Computed values

[r²SCAN] trigonal Ti6ON2 (P-31m, trigonal), (2-1-11) face: E_vac − EF = 3.99 eV
[r²SCAN] rhombohedral Bi25AlO39 (R3, rhombohedral), spin polarization neglected: cell volume per atom = 16.4 A^3/atom
[HSE] orthorhombic MgSn2O3 (Pnma, orthorhombic): magnetic moment per atom = 0.00 μ_B/atom
[HSE] tetragonal Ag2MgGeS4 (I-4, tetragonal): computed direct band gap = 2.45 eV, computed band gap with SOC = 2.44 eV
[r²SCAN] tetragonal Zr4TaAl3 (I4/mcm, tetragonal): ρ_calc = 6.54 g cm⁻³, formation energy with respect to competing phases = 37 meV per atom, cohesive energy (E_coh) = 5.59 eV/atom, N(EF) = 0.60 per eV per atom
[r²SCAN] orthorhombic LiBa3Ru2O9 (Cmcm, orthorhombic), neutral missing oxygen atom: vacancy-induced change in total magnetic moment = 0.06 μB
[r²SCAN] monoclinic Hg2Cd2ZnTe5 (C2, monoclinic): magnetic moment per atom = 0.00 μ_B/atom
[r²SCAN] monoclinic Y30Zr6PN35 (Cm, monoclinic), spin polarization neglected: ρ_calc = 6.03 g cm⁻³, cohesive energy (E_coh) = 6.51 eV/atom, N(EF) = 0.134 per eV per atom
[an optimally tuned hybrid (PBE-based)] monoclinic AgCdInS3 (P21, monoclinic): optimally tuned short-range exact-exchange fraction = 27.5 %, spread of the Wannier function used for tuning = 2.12 Å²
[HSE] monoclinic BiMgScSe4 (P2/m, monoclinic): computed band gap = 1.29 eV
[r²SCAN] chalcostibite CuSbS2 (Pnma), (001) surface: γ_surf = 0.22 J m⁻²
[HSE] orthorhombic Na3CuCl4 (Pmn21, orthorhombic): computed band gap = 3.67 eV